compound, space group, system, theory, remark, result
Y8CuAu5Zn2, I4/mmm, -, HISS, -, calculated band gap 0.00 eV
Cu3AsSe4, P-43m, "P substituting for As, 1 in 8", r2SCAN, -, lattice constant a 5.546 Å; mean distance from the doped site to its 4 nearest neighbours 2.327 Å; change in volume per atom -0.540 %
trigonal ZrPdAs, #157, "Bi atom occupying an As lattice site (next to 3 Pd and 6 Zr), 1 in 9", r2SCAN, "doubtful: the average over energy may be far from the value at the Fermi level itself, and can even change the other way", density of states within about 0.4 eV of the Fermi level 0.580 states/eV per atom
monoclinic Ag5Pd3, #12, -, r2SCAN, -, calculated band gap 0.00 eV
2H-elemental silver, -, "substitutional Mo atom, 1 in 36", LDA, doubtful: it includes the strain energy of another functional's geometry, substitution energy 2.85 eV
monoclinic Sc2CrF8(110), #12, 5.1 Å film, HSE06, -, calculated band gap 4.56 eV
monoclinic Ga2AlSb3, #9, "P atom occupying a Sb lattice site (site 1 of 3), 16.7% P", PBEsol, -, calculated widest gap near the Fermi level 0.302 eV; calculated gap between filled and empty levels 0.302 eV
trigonal ZrGe2O6(10-10), #162, 12.7 Å film, PBEsol, -, calculated band gap 2.72 eV
trigonal ZrCuSn, #157, "neutral Sn vacancy (6-fold site), 27-atom cell, from the pure elements", r2SCAN, -, formation energy 2.21 eV
tetragonal Y3Ge2(100), #127, 3.8 Å film, r2SCAN, -, work function 3.07 eV
orthorhombic ZrNbSb(100), #62, 14.7 Å film, r2SCAN, -, work function 2.97 eV
Ba2AuN, R-3m, -, r2SCAN+D4, -, mean electron effective mass 0.25 electron masses
NbWMoSe6, Cm, "sheet, 2 layers", HSE06+D3(BJ), -, calculated band gap 0.00 eV
ZrGeO4, P21/c, -, HSE06, -, calculated smallest direct gap 4.317 eV
La5RuSn2, Pbam, "(010) surface, 12.5 Å film", r2SCAN+D3(BJ)+SOC, -, work function 2.86 eV
KClF6, R-3, "Se substituting for Cl, 1 in 4", r2SCAN, -, lattice constant a 7.355 Å; lattice constant c 7.111 Å; mean distance from the doped site to its 6 nearest neighbours 1.831 Å; change in volume per atom 0.716 %
tetragonal ThNiSi(110), #109, 7.1 Å film, MVS, -, work function 3.53 eV
spinel GeCu2O4, -, "In atom occupying a Cu lattice site, 1 in 8", r2SCAN, -, lattice constant a 5.680 Å; lattice constant c 9.423 Å; mean distance from the doped site to its 4 nearest neighbours 2.101 Å; change in volume per atom 0.173 %
Mo7WCr, Fmm2, -, HISS, -, calculated band gap 0.00 eV
monoclinic Al2Ga2N3P, #6, -, r2SCAN, -, calculated band gap 0.33 eV
tetragonal AgCu5Zn4(110), #123, 6.2 Å film, PBEsol, "doubtful: the cells may differ in a second way, such as a distortion that only some of them made, so their differences needn't come from the stated change", work function 4.73 eV
tetragonal NpCu2Ge2(100), #139, 4.0 Å film, PBEsol+SOC, -, work function 4.25 eV
trigonal Sr2PtIn6(10-10), #164, 22.8 Å film, r2SCAN, -, density of states within about 0.2 eV of the Fermi level 0.499 states/eV per atom
hexagonal ZrTiSn, #189, -, PET-MAD-S 1.6 (machine-learned potential), without LO-TO splitting, highest zone-center phonon frequency 273 cm⁻¹
orthorhombic SrCdH4F8, #22, -, PBEsol, -, volume 11.3 Å³ per atom
orthorhombic RuCu6Ni2, #71, -, PBEsol+DMFT, -, largest lasting moment of a d shell in the paramagnet 0.566 μB; largest instantaneous moment of a d shell 1.536 μB; mass enhancement of the quasiparticles 1.633
trigonal Au3Cu4InSn8, #156, -, BEEF-vdW, -, density of states within about 0.4 eV of the Fermi level 0.405 states/eV per atom
rhombohedral Ru2PtNiAl4(11-20), #166, 10.5 Å film, PET-OMat-S (machine-learned potential), -, surface energy 1.72 J/m²
orthorhombic Sn3Ge5, #25, "Al atom occupying a Sn lattice site (site 1 of 3), 1 in 12", vdW-DF2, -, density of states within about 0.4 eV of the Fermi level 0.155 states/eV per atom
tetragonal Au2Cu2SnSb, #107, -, PBEsol, -, density of states within about 0.2 eV of the Fermi level 0.311 states/eV per atom; shear modulus (Hill average) 30.63 GPa; Young's modulus (Hill average) 84.05 GPa; elastic constant C11 148.3 GPa; elastic constant C12 69.24 GPa; elastic constant C13 99.25 GPa
cubic MgRhNiIn(110), #216, 6.6 Å film, r2SCAN, -, surface energy 1.39 J/m²
orthorhombic KLi2As, #59, -, LDA, -, volume 21.7 Å³ per atom